| Compound | Symmetry | System | Functional | Remark | Result |
|---|---|---|---|---|---|
| 4H-silicon carbide | P6<sub>3</sub>mc | B replacing C adjacent to S replacing C, 4H polytype, charge 0, spin 1/2, on the hexagonal site of C and the quasi-cubic site of C, about C1 symmetry, nucleus: Si with 3 C at 1.84 Å and 1 S at 2.28 Å, with the most spin | HSE | probably depends on the cell's size; the isotropic part lacks core polarization | ²⁹Si HFC A<sub>xx</sub> (principal value of smallest magnitude) -18.3 MHz; intermediate-magnitude principal value of the ²⁹Si hyperfine tensor -18.5 MHz; silicon-29 hyperfine interaction along the principal axis of strongest coupling -101 MHz |
| aqueous cleavage of the Si-O bond of Si(OH)2-O in the ring Si(OH)2O(SiH2O)3 (a cluster model of SiO2) by HF2⁻ with NH4⁺ | - | associative alternative to the most favorable pathway found, 1 M etchant as a preformed complex, 3 added explicit waters | r2SCAN-D4/SMD//B3LYP-D4 | this method missed its lab check | overall free-energy barrier ΔG‡ (25 °C, largest climb from the reactants or any earlier minimum) 45.7 kJ mol⁻¹ |
| α-cristobalite SiO2(101) with 4.9 single silanols per nm² | - | band of the bend of OH bonded to Si (mixed with the Si-O stretch of OH bonded to Si; motion of the slab's own bonds; 5 modes per cell) at the reacting site after the step O-SiMe3* + Al2Me6 → O-Al2Me5* + SiMe4 (earlier: SiMe3(NMe2) binds at O-H and loses NMe2 as HNMe2), 1.6 nm² cell | rev-vdW-DF2 | not checked against measurements; the product may have lower forms | infrared band strength per cell for out-of-plane polarisation 320 km/mol |
| solid InF<sub>3</sub> | R-3c | etch reaction InF3(s) + H2O(g) → InF2(OH)(g) + HF(g) | RPBE//r2SCAN+rVV10 | only r2SCAN+rVV10 has a lab check's verdict | overall ΔE per removed atom 2.18 eV |